Computed values

Germanium on the gallium sublattice at the Ga core of an undissociated 60° perfect dislocation in cubic gallium arsenide (GaAs) (F-43m) (Burgers vector 1/2⟨110⟩, line along ⟨110⟩, glide plane (111), core structure: glide set, with a 5/7 ring and a single period, one defect per 16.0 Å of line) was studied in dielectric-dependent r2SCAN hybrid on r2SCAN geometries (remark: the same calculation in r2SCAN missed its lab check in Si; includes the potential of a charged line, which depends on the cell), where its binding energy to the dislocation (positive if they attract, Fermi level at mid-gap, charge -1 at the core and +1 in the bulk) equals 0.71 eV.

Within HSE06 on r2SCAN geometries, C on Si's site at the Si core of the basal 90° Shockley partial in SiC (P63mc) (4H polytype, Burgers vector 1/3⟨1-100⟩, line along ⟨11-20⟩, glide plane (0001), core structure: glide set, with the single-period reconstruction, one defect per 12.3 Å of line) (remark: the same calculation in r2SCAN missed its lab check in Si) is found to have a binding energy to the dislocation (positive if they attract, charge 0) of 1.13 eV.